At the r2SCAN+rVV10 level, LuScS2Br2 in Pmm2, #25 shows an electron mass within layers of 1.4 m_e, an electron density of states mass of 2.3 m_e, an effective density of conduction states at 300 K of 8.9e+19 per cm³, a distance to the next conduction band of 0.28 eV, a hole mass of 0.77 m_e and a hole mass within layers of 0.54 m_e.
According to r2SCAN meta-GGA, CsCo2S2 in I4/mmm, #139 has a states at the Fermi level of 0.45 per eV per atom.
At the r2SCAN meta-GGA level, Cu3MnSe2S2 in Cmm2 shows a nearest neighbours (Mn–S) of 2.19 Å, a nearest neighbours (Cu–S) of 2.27 Å and a nearest neighbours (Mn–Se) of 2.33 Å.
At the r2SCAN+U+rVV10 level, Na2SrMnCl6 in R3, #146 shows a hole mass (in the ab plane) of 10 m_e and a hole mass (along c) of 8.2 m_e.
At the r2SCAN+rVV10 level, Tl6MnNbS8 in P-43m, #215 shows an electron density of states mass of 0.99 m_e, an effective density of conduction states at 300 K of 2.5e+19 per cm³, a distance to the next conduction band of its spin of 0.00 eV, a distance to the conduction bottom of the other spin of 0.75 eV, a hole mass of 0.25 m_e and a hole density of states mass of 0.52 m_e.
According to r2SCAN meta-GGA, the 155Gd Mössbauer spectrum of CaGdNi2Zn in Imm2 has an isomer shift against a source in SmPd3 (Gd) of 0.09 mm/s, a quadrupole coupling (Gd) of 5.45 mm/s, a field gradient Vzz (Gd) of 12.4 ×10²¹ V/m² and a field gradient's asymmetry (Gd) of 0.42.
At the r2SCAN meta-GGA level, Gd2B3C2 in Cmmm, #65 shows an elastic constant (C11) of 269 GPa, an elastic constant (C12) of 7.0 GPa, an elastic constant (C13) of 104 GPa, an elastic constant (C22) of 566 GPa, an elastic constant (C23) of 27.0 GPa and an elastic constant (C33) of 264 GPa.
According to r2SCAN meta-GGA, CrTiS3 in R-3, #148 has a nearest neighbours (Cr–S) of 2.39 Å and a nearest neighbours (Ti–S) of 2.44 Å.